Computed values

According to GFN1-xTB (tight binding), α-Ti (space group P63/mmc) (+3.6% shear strain between [0001] and [1-100]) (remark: without LO-TO splitting) has a maximum zone-center phonon frequency (no LO-TO splitting) of 305 1/cm.
According to rSCAN, Mn3AlC (space group Pm-3m) (spins ferromagnetic) has a density of electronic states g(E) within roughly 0.4 eV on either side of the Fermi level of 0.729 states/eV per atom, a spin polarization around the Fermi energy of -38.15 % and a maximum atom-resolved spin moment of 2.245 μB. Measurements on Mn3AlC (perovskite type, Pm-3m) find an ordered moment of 1.25 μB (for Mn).
At the vdW-DF-cx level, ordered Hf$_{0.2}$Zr$_{0.4}$Ti$_{0.4}$N (space group R-3m) shows an average volume per atom of 10.9 Å3/atom.
According to PBEsol, Hf$_6$O (space group P-31c) (-1% (0001) biaxial strain) has an average volume per atom of 18.6 Å3/atom.
According to PBE, ordered Zr$_{0.5}$Ti$_{0.5}$CrFe (space group Amm2) has a density of electronic states g(E) within roughly 0.4 eV on either side of the Fermi level of 1.086 states/eV per atom, a spin polarization around the Fermi energy of -0.36 % and a maximum atom-resolved spin moment of 1.339 μB.
According to PET-OMAD-S (machine-learned potential), WTi3C4 (space group R-3m) (+0.8% biaxial strain in the (10-10) plane) has an average volume per atom of 10.0 Å3/atom.
According to r2SCAN+rVV10, ZnAl$_2$P$_2$I$_2$ (space group R3m) has a density of electronic states g(E) within roughly 0.4 eV on either side of the Fermi level of 0.320 states/eV per atom.
At the PBE level, CdMn$_3$S$_4$ (space group P-3m1) (under 1.5 GPa) shows a net spin moment of 0.62 μ_B/atom.
According to GFN1-xTB (tight binding), zincblende AlP (space group F-43m) (in the GaP lattice) has a polycrystalline shear modulus in the Voigt-Reuss-Hill approximation of 35.66 GPa, an isotropic Young's modulus in the Voigt–Reuss–Hill (VRH) scheme of 88.25 GPa, a C11 of 89.34 GPa, a C12 of 39.34 GPa, a C44 of 45.25 GPa and a Poisson's ratio ν$_H$ in the Hill approximation of 0.237.
At the GFN1-xTB (tight binding) level, lonsdaleite (C) (space group P6$_3$/mmc) (remark: without LO-TO splitting) shows a maximum zone-center phonon frequency (no LO-TO splitting) of 1330 1/cm. In the lab, C (diamond, Fd-3m) shows a highest zone-centre phonon of 1332 cm⁻¹ (single crystal, T2g, Raman).
According to PW91, fluorite-type CoSi2 (space group Fm-3m) (+1% biaxial strain in the (001) plane) has a min. optical phonon freq. at Γ (imag. as negative) of 315.3 1/cm.
According to rev-vdW-DF2, a free-standing 2D crystal of ZrSnS$_4$ has an ionisation energy of 6.71 eV.
At the PET-OMAD-S (machine-learned potential) level, Ti3MoN2 (space group Imm2) shows a polycrystalline shear modulus in the Voigt-Reuss-Hill approximation of 97.24 GPa and an isotropic Young's modulus in the Voigt–Reuss–Hill (VRH) scheme of 250.1 GPa.
According to PBEsol, IrCo2 (space group P-3m1) (at 5 GPa) (remark: not the ground state) has a lattice parameter a of 2.582 angstrom, a lattice constant c of 6.090 angstrom, a crystallographic density D$_x$ of 14.65 g/cc, a mean distance to the closest neighbouring atom of 2.458 angstrom, a shortest Ir–neighbor distance in the first coordination shell of 2.581 angstrom and a maximum distance from Ir to its first-shell neighbors of 2.582 angstrom.
At the HSE06@PBE level, a free-standing 2D crystal of ordered In$_{0.5}$Ga$_{0.5}$S (in the InGaSe$_2$ lattice) (remark: doubtful) shows an electron affinity χ of 4.55 eV.
According to PBEsol, Fe2InO4 (space group R-3m) (no spin) (remark: doubtful) has an energy relative to the ferromagnetically initialized state of 502.5 meV per Fe atom.